Ca4YIn5 (space group P4/mmm, no. 123) was studied in HISS, where its theoretical band gap equals 0.0 eV.
Within BEEF-vdW, a thin film exposing the (10-10) face of Mg2Eu (about 11 Å thick) is found to have a theoretical band gap of 0.0 eV.
Within DFT-LDA, Sn3Bi12S19Cl2 (space group Cm, no. 8) (middle pair) (remark: doubtful: it includes the strain energy of another functional's geometry) is found to have an interaction energy of the pair (negative for attraction) of 0.643 eV.
A neutral Pt-on-B antisite in CaPt2B2C (space group I4/mmm) (30-atom cell) was studied in r²SCAN, where its mean outward shift of the defect site's first shell of neighbours equals 0.679 Å and its largest shift of a host atom equals 0.679 Å.